Computed values

According to r2SCAN, P substituting for Te (next to 3 Bi) in a sheet of GeBi2Te4 (1 in 16) (remark: doubtful: it includes the strain energy of another functional's geometry) has an energy of substitution of 1.15 eV.
At the PBE level, Sb replacing Te (Sb$_{\mathrm{Te}}$) in GeSSnTe (space group R3m, #160) (substituted fraction x = 1/7) (remark: doubtful: it includes the strain energy of another functional's geometry) shows an energy of substitution of 0.88 eV.
According to RPBE, Cl substituting for O (site 2 of 3) in MgZn5O6 (space group P31m) (1 in 18) (remark: doubtful: it includes the strain energy of another functional's geometry) has an energy of substitution of 2.09 eV.
At the MACE-MPA-0+D3(BJ) (machine-learned potential) level, Ta replacing W (Ta$_{\mathrm{W}}$) (site 3 of 4) in SSe$_{7}$W$_{4}$ (space group P3m1, #156) (substituted fraction x = 1/12) shows an energy of substitution of -0.92 eV.
According to SevenNet-0 (machine-learned potential), C substituting for B (site 2 of 3) in YB4 (space group P4/mbm) (1 in 32) has an energy of substitution of 1.35 eV.
According to PBEsol, N replacing O (N$_{\mathrm{O}}$) (next to 1 Zr) in lead zirconate titanate 50/50 (Pb$_{2}$ZrTiO$_{6}$) (space group P4mm, #99) (substituted fraction x = 1/18) has an energy of substitution of 5.21 eV.
According to MACE-MPA-0 (machine-learned potential), Si replacing Al (Si$_{\mathrm{Al}}$) in AlAs$_{4}$Ga$_{3}$ (space group P3m1, #156) (substituted fraction x = 1/4) has an energy of substitution of 1.04 eV.
At the PBE level, N replacing C (N$_{\mathrm{C}}$) (site 3 of 3) in C$_{4}$NbTi$_{3}$ (space group Pmmm, #47) (substituted fraction x = 1/16) (remark: doubtful: it includes the strain energy of another functional's geometry) shows an energy of substitution of -1.93 eV.
According to PBEsol, Cd replacing Ga (Cd$_{\mathrm{Ga}}$) (site 1 of 2) in Ga$_{2}$InO$_{6}$Sc (space group R3, #146) (substituted fraction x = 1/8) has an energy of substitution of 4.20 eV.
At the PBEsol level, Mn substituting for Zr in ZrTiCoSi2 (space group I-4m2) (1 in 5) shows an energy of substitution of 2.99 eV.
According to PBEsol, Sb replacing Te (Sb$_{\mathrm{Te}}$) in Pb$_{2}$STe (space group P4/mmm, #123) (substituted fraction x = 1/8) has an energy of substitution of 1.15 eV.
At the PBEsol level, Sr substituting for Ca in C15 CaNi2 (space group Fd-3m) (1 in 8) shows an energy of substitution of 0.67 eV.
At the r2SCAN level, Sn replacing Ga (Sn$_{\mathrm{Ga}}$) in a sheet of ClGaTe (substituted fraction x = 1/12) shows an energy of substitution of 1.40 eV.
At the PET-OMAD-S (machine-learned potential) level, vanadium replacing Ti in CoNiSi$_{3}$Ti (space group R3m, #160) (at a (0001) biaxial strain of -1% (ordered structure's axes), site fraction 1/4) shows an energy of substitution of 0.40 eV.
At the LDA level, O replacing N (O$_{\mathrm{N}}$) in CN$_{2}$Ti$_{3}$ (space group P$\bar{3}$m1, #164) (substituted fraction x = 1/8) (remark: doubtful: it includes the strain energy of another functional's geometry) shows an energy of substitution of -1.76 eV.
At the PET-OMat-S (machine-learned potential) level, Ni replacing Pt (Ni$_{\mathrm{Pt}}$) in half-Heusler GePtTi (space group F$\bar{4}$3m, #216) (substituted fraction x = 1/8) shows an energy of substitution of 0.71 eV.